DFT results

With DFT-HSE06, we obtain for a vacancy of Pt beside an adatom of H in free-standing monolayer 1T-PtSe2 (remark: depends on the cell's size; the same atoms are lower as another defect; such values missed their lab check) a (0/-) acceptor level above the valence band of 1.41 eV, a (0/-) acceptor level below the conduction band of 0.57 eV and a vacuum-aligned ε(0/-1) of -4.72 eV.